With r2SCAN+rVV10, we obtain for intermetallic ZrGaNi6 (P4/mmm, #123) a formation energy of -0.3 eV atom⁻¹.
Calculations on intermetallic CoAl2Sn2 (C2/m, #12) with DFT (r2SCAN) yield a formation energy of 0.0 eV atom⁻¹.
Calculations on Al4As3N (Pm-3m, #221) with RPA@r2SCAN yield a formation energy of -0.1 eV atom⁻¹.
With rSCAN, we obtain for intermetallic Sr3Mg2Ag2Bi4 (P-3m1, #164) a formation energy of -0.7 eV atom⁻¹.
Calculations on intermetallic SrPtSn (P2_13, #198) with DFT-LDA (remark: doubtful: it includes the strain energy of another functional's geometry) yield a formation energy of -0.8 eV atom⁻¹.
Calculations on Li3AgCl4 (R3m) with PET-MAD-S 1.6+D3(BJ) (machine-learned potential) yield a formation energy of -1.7 eV atom⁻¹.
Calculations on Sn3Zn3Se5Te (P4mm, #99) with DFT (PBEsol) yield a formation energy of -0.3 eV atom⁻¹.
With hybrid DFT (HSE06), we obtain for CsBe2I5 (C2) a formation energy of -1.0 eV atom⁻¹.
Calculations on MgCrMn2B4 (Pmmm) with DFT (r2SCAN) (remark: doubtful: it includes the strain energy of another functional's geometry) yield a formation energy of -0.2 eV atom⁻¹.
With optPBE-vdW, we obtain for intermetallic AuCu2Sn4 (C2/m, #12) (remark: doubtful: it includes the strain energy of another functional's geometry) a formation energy of 0.0 eV atom⁻¹.
With SevenNet-l3i5 (machine-learned potential), we obtain for LiLu2RuO6 (lithium lutetium ruthenium oxide) (C2/m, #12) a formation energy of -2.4 eV atom⁻¹.
With hybrid DFT (HSE06), we obtain for CaRh3Si2 (P6/mmm) a formation energy of -1.1 eV atom⁻¹.
With DFT (PBEsol), we obtain for TlNiScF6 (thallium nickel scandium fluoride) (P312, #149) a formation energy of -2.7 eV atom⁻¹.
Calculations on NbZr3SnO10 (niobium zirconium tin oxide) (R3m, #160) with DFT (PBEsol) yield a formation energy of -2.9 eV atom⁻¹.
With DFT (PBEsol), we obtain for TaTi3C2Al2 (Pmm2, #25) a formation energy of -0.2 eV atom⁻¹.
With PET-OMat-S (machine-learned potential), we obtain for V5MoSi2 (vanadium molybdenum silicide) (P-4m2, #115) a formation energy of -0.5 eV atom⁻¹.
Calculations on La3Y2GaO9 (lanthanum yttrium gallium oxide) (P3m1, #156) with hybrid DFT (HSE06) yield a formation energy of -3.2 eV atom⁻¹.
With DFT (r2SCAN), we obtain for intermetallic Pd2CdAuZn (Cmcm, #63) a formation energy of -0.4 eV atom⁻¹.
With SCAN+rVV10, we obtain for intermetallic Ag4Mg5Tl (P4/mmm, #123) a formation energy of -0.2 eV atom⁻¹.
With hybrid DFT (HSE06), we obtain for intermetallic TaCu3 (Fm-3m, #225) (remark: doubtful: it includes the strain energy of another functional's geometry) a formation energy of 0.2 eV atom⁻¹.
With mBEEF, we obtain for Pb2FeTaO6 (lead iron tantalum oxide) (P4/mmm, #123) (remark: not the ground state) a formation energy of -1.9 eV atom⁻¹.
With PET-OMAD-S (machine-learned potential), we obtain for ScSe2 (scandium selenide) (Pmmn, #59) a formation energy of -1.4 eV atom⁻¹.
Calculations on intermetallic FeNi5Pt (Imm2, #44) with SevenNet-0 (machine-learned potential) yield a formation energy of 0.0 eV atom⁻¹.
Calculations on WS2 (R-3m) with optB88-vdW (remark: doubtful: it includes the strain energy of another functional's geometry) yield a formation energy of -0.7 eV atom⁻¹. Measurements on WS2 (C7, P63/mmc) find a formation enthalpy of -259.4 kJ/mol, or -0.8962 eV/atom (298.15 K).
Calculations on Y2CuAgO4 (P-6m2) with RPA@r2SCAN yield a formation energy of -2.6 eV atom⁻¹.
Calculations on VCr2Mn3 (P4/mmm) with SOGGA (remark: doubtful: it includes the strain energy of another functional's geometry) yield a formation energy of -0.1 eV atom⁻¹.
With TPSS, we obtain for SrAg2GeO4 (I222, #23) (remark: doubtful: it includes the strain energy of another functional's geometry) a formation energy of -1.4 eV atom⁻¹.
With DFT (r2SCAN), we obtain for HfGe (P63/mmc) a formation energy of -0.6 eV atom⁻¹.
Calculations on NbPt2Se4Te2 (Cm, #8) with rev-vdW-DF2 yield a formation energy of -0.4 eV atom⁻¹.
Calculations on CaWO4 (R-3m) with DFT (PBEsol) yield a formation energy of -2.5 eV atom⁻¹. Measurements on CaWO4 (I41/a) find a formation enthalpy of -387 kcal/mol (298 K).
With DFT-LDA, we obtain for CuAg (Pmma) a formation energy of 0.1 eV atom⁻¹.
With vdW-DF3-opt1, we obtain for Ir3B2 (iridium boride) (Imma, #74) (remark: doubtful: it includes the strain energy of another functional's geometry) a formation energy of -0.2 eV atom⁻¹.